Computed values

formula; space group; lab value; theory; result
hexagonal Mn₃Ru₃Sn₂Ge; P6̄2m; -; r2SCAN; "ρ_calc 8.99 g/cc; crystal binding energy relative to isolated atoms 4.50 eV/atom; DOS at EF 0.40 per eV per atom"
orthorhombic SrIr₅Ge₃; Pnma; -; r2SCAN; "ρ_calc 14.16 g/cc; energy above the lowest-energy combination of other phases 78 meV atom⁻¹; crystal binding energy relative to isolated atoms 5.85 eV/atom; DOS at EF 0.37 per eV per atom"
tetragonal V₄CoGa₃; P4̄m2; -; r2SCAN; "ρ_calc 7.24 g/cc; energy above the lowest-energy combination of other phases 78 meV atom⁻¹; crystal binding energy relative to isolated atoms 4.21 eV/atom; DOS at EF 0.73 per eV per atom"
rhombohedral K₂Nb₃SbO₁₁; R3̄c; -; r2SCAN; "ρ_calc 5.18 g/cc; energy above the lowest-energy combination of other phases -22 meV atom⁻¹; crystal binding energy relative to isolated atoms 5.79 eV/atom"
orthorhombic SrAuInO₄; Pnna; -; r2SCAN; "ρ_calc 7.44 g/cc; crystal binding energy relative to isolated atoms 4.40 eV/atom"
orthorhombic HoOBr; Pmmn; -; r2SCAN+rVV10; "ρ_calc 6.23 g/cc; energy above the lowest-energy combination of other phases 88 meV atom⁻¹"
tetragonal W₄Ge₃; I4/mmm; -; r2SCAN; "ρ_calc 13.57 g/cc; energy above the lowest-energy combination of other phases 299 meV atom⁻¹; crystal binding energy relative to isolated atoms 5.92 eV/atom; DOS at EF 0.38 per eV per atom"
Ag4CoS3; Cc; -; r2SCAN+rVV10; "ρ_calc 6.39 g/cc; energy above the lowest-energy combination of other phases 94 meV atom⁻¹; crystal binding energy relative to isolated atoms 3.51 eV/atom"
TiIrF5; P-1; -; r2SCAN+U; "ρ_calc 5.52 g/cc; energy above the lowest-energy combination of other phases 74 meV atom⁻¹"
Sr3Mo2Al3; P4/nmm; -; r2SCAN; "ρ_calc 3.44 g/cc; energy above the lowest-energy combination of other phases 255 meV atom⁻¹; crystal binding energy relative to isolated atoms 3.41 eV/atom; DOS at EF 0.66 per eV per atom"
trigonal Sr₄ZnO₅; P3̄m1; -; r2SCAN; "ρ_calc 4.68 g/cc; energy above the lowest-energy combination of other phases 129 meV atom⁻¹; crystal binding energy relative to isolated atoms 4.87 eV/atom"
tetragonal LaSc₃InN₅; P4mm; -; r2SCAN; "ρ_calc 5.19 g/cc; energy above the lowest-energy combination of other phases 344 meV atom⁻¹; crystal binding energy relative to isolated atoms 5.53 eV/atom; DOS at EF 0.05 per eV per atom"
Ba2CuNiMn2N3; Immm; -; r2SCAN; "ρ_calc 6.10 g/cc; energy above the lowest-energy combination of other phases 236 meV atom⁻¹; crystal binding energy relative to isolated atoms 4.11 eV/atom; DOS at EF 0.35 per eV per atom"
hexagonal Mn₃Co₂Ge₅; P6/mmm; -; r2SCAN; "ρ_calc 7.41 g/cc; energy above the lowest-energy combination of other phases 107 meV atom⁻¹; crystal binding energy relative to isolated atoms 3.92 eV/atom; DOS at EF 0.35 per eV per atom"
cubic FeSe₂; -; density = 7.34 g/cm³ (dzharkenite, pyrite type, from X-ray cell); r2SCAN; "ρ_calc 7.39 g/cc; crystal binding energy relative to isolated atoms 3.51 eV/atom"
monoclinic HfTi₂O₆; C2/c; -; r2SCAN; "ρ_calc 6.10 g/cc; energy above the lowest-energy combination of other phases 23 meV atom⁻¹; crystal binding energy relative to isolated atoms 7.10 eV/atom"
monoclinic MgInSiN₃; P2₁; -; r2SCAN; "ρ_calc 4.76 g/cc; energy above the lowest-energy combination of other phases 57 meV atom⁻¹; crystal binding energy relative to isolated atoms 4.75 eV/atom"
orthorhombic MgTa₂O₆; Pbcn; -; r2SCAN+rVV10; "ρ_calc 7.99 g/cc; crystal binding energy relative to isolated atoms 7.13 eV/atom"
tetragonal FeRhAl₂; P4/mmm; -; r2SCAN; "ρ_calc 6.83 g/cc; energy above the lowest-energy combination of other phases 39 meV atom⁻¹; crystal binding energy relative to isolated atoms 4.99 eV/atom; DOS at EF 0.17 per eV per atom"
hexagonal La₃MoAs₅; P6₃/m; -; r2SCAN; "ρ_calc 6.96 g/cc; energy above the lowest-energy combination of other phases 97 meV atom⁻¹; crystal binding energy relative to isolated atoms 4.75 eV/atom; DOS at EF 0.57 per eV per atom"
monoclinic CaCu₂O₃; C2/c; -; r2SCAN+U; ρ_calc 5.16 g/cc
orthorhombic AlHf₂O₃; Cmcm; -; r2SCAN; "ρ_calc 7.94 g/cc; energy above the lowest-energy combination of other phases 88 meV atom⁻¹; crystal binding energy relative to isolated atoms 7.03 eV/atom; DOS at EF 0.11 per eV per atom"
Heusler Co₂FeGa; -; -; PBEsol; "ρ_calc 9.03 g/cc; energy above the lowest-energy combination of other phases -22 meV atom⁻¹; DOS at EF 0.26 per eV per atom"
trigonal Co₂AlSi₂; P3̄m1; -; r2SCAN; "ρ_calc 5.55 g/cc; energy above the lowest-energy combination of other phases 31 meV atom⁻¹; crystal binding energy relative to isolated atoms 4.93 eV/atom; DOS at EF 0.28 per eV per atom"